{"compound": "SrAl2Te4", "space_group": "I422", "system": "on the lattice of BaAl2Te4", "method": "rev-vdW-DF2", "elastic tensor component C33 [GPa]": 62.80, "elastic tensor component C44 [GPa]": 16.24, "polycrystalline Poisson's ratio ν (Hill average)": 0.241, "aggregate compressional wave velocity VP [km s⁻¹]": 2.928, "S-wave velocity of the polycrystalline material [km s⁻¹]": 1.710, "elastic Debye temperature θD [K]": 171.5}